{"formula": "Ti4CSb2", "case": "(001) surface slab, about 14 Å thick (on the ordered crystal's own axes)", "xc": "PBEsol", "density of states N(E) averaged over approximately E_F ± 0.2 eV [states/eV per atom]": 0.983}
{"formula": "Ir5Pt(110) surface", "sg": "P4/mmm, tetragonal", "case": "5.8 Å film", "xc": "r²SCAN+SOC", "density of states N(E) averaged over approximately E_F ± 0.2 eV [states/eV per atom]": 1.254}
{"formula": "SrAu6Si", "sg": "R-3m, rhombohedral", "xc": "HSE06", "density of states N(E) averaged over approximately E_F ± 0.2 eV [states/eV per atom]": 0.295}
{"formula": "Mg3IrAu2(101) surface", "sg": "P4/mmm, tetragonal", "case": "15.0 Å film", "xc": "r²SCAN+SOC", "density of states N(E) averaged over approximately E_F ± 0.2 eV [states/eV per atom]": 0.388}
{"formula": "Ag4Cu", "case": "(001) surface slab, about 9 Å thick ({111} on the underlying cubic axes), with Li for the outermost Ag", "xc": "PBEsol", "density of states N(E) averaged over approximately E_F ± 0.2 eV [states/eV per atom]": 0.315}
{"formula": "Ti5Ru4Rh", "sg": "P4/mmm", "xc": "HSE12", "density of states N(E) averaged over approximately E_F ± 0.2 eV [states/eV per atom]": 0.254}
{"formula": "In2BSb3", "sg": "I-4m2", "xc": "r2SCAN", "density of states N(E) averaged over approximately E_F ± 0.2 eV [states/eV per atom]": 0.088}
{"formula": "Ti4Nb2Mo(001) surface", "sg": "P-1, triclinic", "case": "18.1 Å film", "xc": "BLYP", "density of states N(E) averaged over approximately E_F ± 0.2 eV [states/eV per atom]": 1.428}
{"formula": "CaNi4Si2(101) surface", "sg": "I4/mcm, tetragonal", "case": "10.1 Å film", "xc": "PBEsol", "remark": "doubtful: the cells may differ in a second way, such as a distortion that only some of them made, so their differences needn't come from the stated change", "density of states N(E) averaged over approximately E_F ± 0.2 eV [states/eV per atom]": 0.573}
{"formula": "LaNi9In2(100) surface", "sg": "P4/mbm, tetragonal", "case": "8.2 Å film", "xc": "r2SCAN", "density of states N(E) averaged over approximately E_F ± 0.2 eV [states/eV per atom]": 0.854, "spin polarization near the Fermi level [%]": -50.90, "maximum local spin moment [μ_B]": 0.638}
{"formula": "CaPdIn2", "case": "(001) surface slab, about 8 Å thick", "xc": "HSE06", "density of states N(E) averaged over approximately E_F ± 0.2 eV [states/eV per atom]": 0.576}
{"formula": "Nb4Sn3", "sg": "I4/mmm", "xc": "HSE06", "density of states N(E) averaged over approximately E_F ± 0.2 eV [states/eV per atom]": 0.453}
{"formula": "TiIr8(110) surface", "sg": "I4/mmm, tetragonal", "case": "5.7 Å film", "xc": "PBEsol", "density of states N(E) averaged over approximately E_F ± 0.2 eV [states/eV per atom]": 1.244}
{"formula": "WP4", "sg": "C2/c, monoclinic", "xc": "PBEsol", "density of states N(E) averaged over approximately E_F ± 0.2 eV [states/eV per atom]": 0.111, "G_VRH [GPa]": 101.1, "isotropic Young's modulus in the Voigt–Reuss–Hill (VRH) scheme [GPa]": 248.8, "ν_H": 0.231, "polycrystalline P-wave velocity [km/s]": 6.720, "transverse acoustic velocity v_T in polycrystalline form [km/s]": 3.977}
{"formula": "Zr4ZnInC2(11-20) surface", "sg": "P-6m2, hexagonal", "case": "6.6 Å film", "xc": "r2SCAN", "density of states N(E) averaged over approximately E_F ± 0.2 eV [states/eV per atom]": 0.630}
{"formula": "Pd3Ni", "sg": "I4/mmm, tetragonal", "xc": "LDA", "density of states N(E) averaged over approximately E_F ± 0.2 eV [states/eV per atom]": 1.798, "Fermi-surface average of v_F [10⁵ m/s]": 2.557, "spin polarization near the Fermi level [%]": -51.78, "maximum local spin moment [μ_B]": 0.809}
{"formula": "MgCu5", "case": "(110) film, about 10 Å thick ({311} on the underlying cubic axes)", "xc": "PBEsol", "density of states N(E) averaged over approximately E_F ± 0.2 eV [states/eV per atom]": 0.348}
{"formula": "Pd3PtGe2(001) surface", "sg": "C2/c, monoclinic", "case": "3.8 Å film", "xc": "r2SCAN", "density of states N(E) averaged over approximately E_F ± 0.2 eV [states/eV per atom]": 0.395}
{"formula": "Nb2WCrC2(110) surface", "sg": "P4mm, tetragonal", "case": "8.9 Å film", "xc": "HISS", "density of states N(E) averaged over approximately E_F ± 0.2 eV [states/eV per atom]": 0.341}
{"formula": "La2NiSb(010) surface", "sg": "Pnma, orthorhombic", "case": "6.7 Å film", "xc": "HSE06", "density of states N(E) averaged over approximately E_F ± 0.2 eV [states/eV per atom]": 0.570}
{"formula": "Ni2AsSe2", "sg": "P63/mmc, hexagonal", "xc": "rev-vdW-DF2", "density of states N(E) averaged over approximately E_F ± 0.2 eV [states/eV per atom]": 0.552}
{"formula": "CoAl3", "sg": "P63/mmc, hexagonal", "xc": "HSE06", "density of states N(E) averaged over approximately E_F ± 0.2 eV [states/eV per atom]": 0.142}
{"formula": "Hf2V3Fe", "sg": "P63/mmc", "case": "(10-10) surface, 8.9 Å film", "xc": "HSE06", "density of states N(E) averaged over approximately E_F ± 0.2 eV [states/eV per atom]": 0.697}
{"formula": "NaCl-type cerium monoxide(001) surface", "case": "14.8 Å film", "xc": "r2SCAN", "density of states N(E) averaged over approximately E_F ± 0.2 eV [states/eV per atom]": 1.423}
{"formula": "Hf4TiC2N3", "sg": "Immm", "xc": "PBEsol", "density of states N(E) averaged over approximately E_F ± 0.2 eV [states/eV per atom]": 0.314, "G_VRH [GPa]": 192.3, "isotropic Young's modulus in the Voigt–Reuss–Hill (VRH) scheme [GPa]": 465.5, "ν_H": 0.210, "polycrystalline P-wave velocity [km/s]": 6.588, "transverse acoustic velocity v_T in polycrystalline form [km/s]": 3.990}
{"formula": "Ta5Mo2(0001) surface", "sg": "R-3m, rhombohedral", "case": "13.0 Å film", "xc": "r2SCAN", "density of states N(E) averaged over approximately E_F ± 0.2 eV [states/eV per atom]": 1.135}
{"formula": "Ba2Cu3O5", "sg": "Cmmm, orthorhombic", "xc": "r2SCAN", "density of states N(E) averaged over approximately E_F ± 0.2 eV [states/eV per atom]": 0.324}
{"formula": "Cu2Sb2Se5", "sg": "C2/m", "case": "sheet, 1 layer", "xc": "vdW-DF2", "density of states N(E) averaged over approximately E_F ± 0.2 eV [states/eV per atom]": 0.689}
{"formula": "La6Co2N(010) surface", "sg": "C2/m, monoclinic", "case": "3.8 Å film", "xc": "WC", "density of states N(E) averaged over approximately E_F ± 0.2 eV [states/eV per atom]": 1.268}
{"formula": "TaNbGe(001) surface", "sg": "Pnma, orthorhombic", "case": "12.7 Å film", "xc": "rev-vdW-DF2", "density of states N(E) averaged over approximately E_F ± 0.2 eV [states/eV per atom]": 0.587}
{"formula": "Mg5La4Y(101) surface", "sg": "P4/mmm, tetragonal", "case": "11.4 Å film", "xc": "r2SCAN", "density of states N(E) averaged over approximately E_F ± 0.2 eV [states/eV per atom]": 1.068}
{"formula": "BaTiH4", "sg": "R-3m", "xc": "BLYP", "density of states N(E) averaged over approximately E_F ± 0.2 eV [states/eV per atom]": 0.547}